Simulation summary

HSE06 ΔSCF on r²SCAN+rVV10 geometries gives an N atom (bonded to 2 C and Hf; one of 3 alike) of intact adsorbed Hf(NEtMe)4 on hydroxylated monoclinic HfO2(-111), with 2.3 terminal OH, 2.3 bridging OH and 2.3 H2O per nm² (coverage 0.76 per nm²) (remark: not checked against measurements; at best metastable, as a reacted form is lower; a bond of the surface opens) a core-level N 1s binding-energy shift (relative to N bonded to 2 C and Hf in gaseous Hf(NEtMe)4) of -0.63 eV.

PBEsol ΔSCF on r²SCAN+rVV10 geometries predicts that an N atom (in C6H18N3Zr; bonded to 2 H and Zr; accepting an H bond from O) of the adsorbed product of the step O-Zr(NEtMe)3* + NH3 → O-Zr(NH2)(NEtMe)2* + HNEtMe (earlier: Zr(NEtMe)4 binds at O-H and loses NEtMe as HNEtMe) on α-cristobalite SiO2(101) with 4.9 single silanols per nm² (coverage 0.61 per nm²) (remark: not checked against measurements; the product may have lower forms) has a core-level N 1s binding-energy shift (relative to N bonded to 3 H in gaseous NH3) of -2.14 eV.